crystal  space group  system  functional  remark  N(E) within ~0.4 eV of E_F [states/eV per atom]
orthorhombic TaWSi  #62  -  HSEsol  -  0.489
orthorhombic BaPtAl2  #63  point defect Al_Pt (q = 0), 32-atom cell  r2SCAN+SOC  -  0.486
monoclinic Ba2GaTe4  #11  -  GGA-PBEsol  doubtful  0.033
orthorhombic TaPd2  #71  point defect Sb_Pd, 1 in 18  r²SCAN  -  0.500